DFT results

amorphous InGaZnO4 generated with a cooling rate of 3 K/ps, O atom (bonded to 4 Zn at 1.89 to 2.10 Å), quenched structure 5, no defects / r2SCAN meta-GGA (remark: such values missed their lab check; a learned potential made the glass) / quadrupole coupling C_Q of ¹⁷O: -1.68 MHz / field-gradient asymmetry η: 0.72